Computed values

The (10-10) facet of hexagonal intermetallic CaCuBi (space group P63mc, hexagonal) (15.9 Å slab) was studied in MACE-MPA-0 (machine-learned potential), where its surface energy equals 0.7 J m-2.

The (0001) facet of hexagonal intermetallic AuAl (space group P63/mcm, hexagonal) (4.8 Å slab) was studied in PBEsol, where its surface energy equals 1.1 J m-2.

Within r2SCAN, the (1 1 0) facet of tetragonal intermetallic MnPd4Al5 (space group P4/mmm, tetragonal) (6.4 Å slab) is found to have a surface energy of 1.4 J m-2.

Within HSE06, the (100) surface of MgNi6In5 (space group C2/m) (6.5 Å film) (remark: doubtful: it includes the strain energy of another functional's geometry) is found to have a surface energy of 1.1 J m-2.